Relaxed structures from a DFT study of perovskite PbTiO3; (111) film at 0% biaxial strain

They can include metastable forms, forms that only their symmetry keeps from distorting, and reference structures, such as a clean host or a free molecule. Many lattices were held, and may come from another functional. Learned potentials proposed many of the starting structures, and made any amorphous part.

A crystal, started in the perovskite structure (12 O, 4 Pb and 4 Ti atoms), loosely relaxed in PBEsol while clamped as a (111) film:
20
Lattice="3.8712 3.8803 0.1316 3.9908 -3.9908 0 0.1196 0.1105 -8.1131" pbc="T T T"
Pb 0.158 0.141 -7.76
Pb 4.089 0.086 -7.695
O 4.086 -1.932 -6.144
O 6.02 0.011 -6.077
O 2.089 0.066 -6.143
O 4.027 2.003 -6.078
Ti 2.124 -1.885 -5.893
Ti 2.064 2.05 -5.827
O 2.091 -1.93 -4.116
O 2.031 2.005 -4.05
Pb 0.098 0.086 -3.704
Pb 4.029 0.031 -3.638
O 4.027 -1.988 -2.087
O 2.03 0.011 -2.086
O 5.961 -0.044 -2.02
O 3.967 1.948 -2.021
Ti 2.064 -1.941 -1.836
Ti 2.005 1.995 -1.77
O 2.031 -1.985 -0.059
O 1.971 1.95 0.007

A crystal, started in the perovskite structure (PbTiO3), relaxed in PBEsol while clamped as a (111) film:
{"group": "Cm", "cell": {"a": 5.483, "b": 5.644, "c": 4.057, "beta": 90.21}, "sites": [["O", "2a", 0.4984, 0, 0.0319], ["O", "4b", 0.2482, 0.2497, 0.5399], ["Pb", "2a", 0.0024, 0, 0.9308], ["Ti", "2a", 0.0014, 0.5, 0.4703]]}

A crystal, started in the perovskite structure (PbTiO3), relaxed in r2SCAN+rVV10 while clamped as a (111) film:
{"group": "Cm", "cell": {"a": 5.497, "b": 5.637, "c": 4.053, "beta": 90.39}, "sites": [["O", "2a", 0.4977, 0, 0.0316], ["O", "4b", 0.2473, 0.2495, 0.5394], ["Pb", "2a", 0.004, 0, 0.9322], ["Ti", "2a", 0.0022, 0.5, 0.4701]]}

A crystal, started in the perovskite structure (PbTiO3), relaxed in LDA while clamped as a (111) film:
{"group": "Cm", "cell": {"a": 5.457, "b": 5.548, "c": 3.978, "beta": 90.5}, "sites": [["O", "2a", 0.4961, 0, 0.0243], ["O", "4b", 0.246, 0.2489, 0.5365], ["Pb", "2a", 0.0069, 0, 0.941], ["Ti", "2a", 0.0036, 0.5, 0.4744]]}
